{"compound": "Ra4PtSe3", "space_group": "#221", "method": "r²SCAN+rVV10", "crystal density [g/cm^3]": 7.28, "ΔE vs. competing phases [meV atom⁻¹]": 49, "cohesive energy Ec [eV/atom]": 4.44}
{"compound": "IrSeBr", "space_group": "#59", "method": "r²SCAN+rVV10", "crystal density [g/cm^3]": 8.37, "ΔE vs. competing phases [meV atom⁻¹]": 41, "cohesive energy Ec [eV/atom]": 4.26}
{"compound": "Ag4TeSeS6", "space_group": "#6", "method": "GGA-PBEsol", "crystal density [g/cm^3]": 5.42}
{"compound": "PdHg2", "space_group": "#123", "method": "r²SCAN", "crystal density [g/cm^3]": 12.61, "ΔE vs. competing phases [meV atom⁻¹]": -8, "cohesive energy Ec [eV/atom]": 1.86, "total density of states (TDOS) at EF [per eV per atom]": 0.39}
{"compound": "Hf4Ti2C", "space_group": "#166", "method": "r²SCAN", "crystal density [g/cm^3]": 10.62, "cohesive energy Ec [eV/atom]": 6.37, "total density of states (TDOS) at EF [per eV per atom]": 0.54}
{"compound": "Rh3Sn2Ge", "space_group": "P-62m", "method": "r²SCAN", "crystal density [g/cm^3]": 9.16, "ΔE vs. competing phases [meV atom⁻¹]": 77, "cohesive energy Ec [eV/atom]": 4.91, "total density of states (TDOS) at EF [per eV per atom]": 0.26}
{"compound": "NaNbWO6", "space_group": "#146", "system": "nonmagnetic calculation", "method": "r²SCAN", "crystal density [g/cm^3]": 5.72, "cohesive energy Ec [eV/atom]": 6.16}
{"compound": "KAuBr3", "space_group": "#12", "method": "r²SCAN+rVV10", "crystal density [g/cm^3]": 5.04, "ΔE vs. competing phases [meV atom⁻¹]": 11, "cohesive energy Ec [eV/atom]": 2.76}
{"compound": "CaAgSn", "space_group": "#186", "method": "r²SCAN", "crystal density [g/cm^3]": 6.03, "cohesive energy Ec [eV/atom]": 3.25, "total density of states (TDOS) at EF [per eV per atom]": 0.428}
{"compound": "Fe3GaC", "space_group": "#166", "method": "r²SCAN", "crystal density [g/cm^3]": 7.34, "ΔE vs. competing phases [meV atom⁻¹]": 134, "cohesive energy Ec [eV/atom]": 4.86, "total density of states (TDOS) at EF [per eV per atom]": 0.45}
{"compound": "Li2PbBi", "space_group": "#225", "method": "r²SCAN+rVV10", "crystal density [g/cm^3]": 7.90, "ΔE vs. competing phases [meV atom⁻¹]": 53, "cohesive energy Ec [eV/atom]": 2.59, "total density of states (TDOS) at EF [per eV per atom]": 0.36}
{"compound": "KLiSiF6", "space_group": "P312", "method": "r²SCAN+rVV10", "crystal density [g/cm^3]": 2.62, "ΔE vs. competing phases [meV atom⁻¹]": 21, "cohesive energy Ec [eV/atom]": 4.83}
{"compound": "ZrIBr", "space_group": "#62", "method": "vdW-DF3-opt2", "crystal density [g/cm^3]": 5.81}
{"compound": "ScIrSn", "space_group": "#62", "method": "r²SCAN", "crystal density [g/cm^3]": 10.11, "ΔE vs. competing phases [meV atom⁻¹]": 76, "cohesive energy Ec [eV/atom]": 5.59, "total density of states (TDOS) at EF [per eV per atom]": 0.17}
{"compound": "Tl2MoO2F4", "space_group": "#8", "method": "r²SCAN", "crystal density [g/cm^3]": 6.78, "ΔE vs. competing phases [meV atom⁻¹]": -31, "cohesive energy Ec [eV/atom]": 4.38}
{"compound": "NaSnSb", "space_group": "P63mc", "method": "r²SCAN+rVV10", "crystal density [g/cm^3]": 4.50, "cohesive energy Ec [eV/atom]": 2.72}
{"compound": "Ta3C2S2", "space_group": "P-3m1", "method": "r²SCAN", "crystal density [g/cm^3]": 9.50, "cohesive energy Ec [eV/atom]": 7.34, "total density of states (TDOS) at EF [per eV per atom]": 0.378}
{"compound": "NaPdPb", "space_group": "#11", "method": "GGA-PBEsol", "crystal density [g/cm^3]": 7.47, "total density of states (TDOS) at EF [per eV per atom]": 0.40}
{"compound": "NaSbP2Se6", "space_group": "#4", "method": "r²SCAN+rVV10", "crystal density [g/cm^3]": 4.42, "ΔE vs. competing phases [meV atom⁻¹]": 13, "cohesive energy Ec [eV/atom]": 3.11}
{"compound": "half-Heusler HfIrAs", "method": "r²SCAN+rVV10", "crystal density [g/cm^3]": 13.17, "ΔE vs. competing phases [meV atom⁻¹]": -22, "cohesive energy Ec [eV/atom]": 6.77, "total density of states (TDOS) at EF [per eV per atom]": 0.00}
{"compound": "cesium aluminum hydride (CsAlH4)", "space_group": "#62", "method": "r²SCAN+rVV10", "crystal density [g/cm^3]": 2.40, "ΔE vs. competing phases [meV atom⁻¹]": -9, "cohesive energy Ec [eV/atom]": 2.61}
{"compound": "Re3B4C", "space_group": "P-6m2", "method": "r²SCAN", "crystal density [g/cm^3]": 13.72, "ΔE vs. competing phases [meV atom⁻¹]": 36, "cohesive energy Ec [eV/atom]": 7.20, "total density of states (TDOS) at EF [per eV per atom]": 0.22}
{"compound": "Ca2Pd3PtAs3", "space_group": "#44", "method": "r²SCAN", "crystal density [g/cm^3]": 7.67, "ΔE vs. competing phases [meV atom⁻¹]": 44, "cohesive energy Ec [eV/atom]": 4.27, "total density of states (TDOS) at EF [per eV per atom]": 0.47}
{"compound": "Cs2KGaF6", "space_group": "#225", "method": "r²SCAN", "crystal density [g/cm^3]": 4.49, "ΔE vs. competing phases [meV atom⁻¹]": -38, "cohesive energy Ec [eV/atom]": 4.12}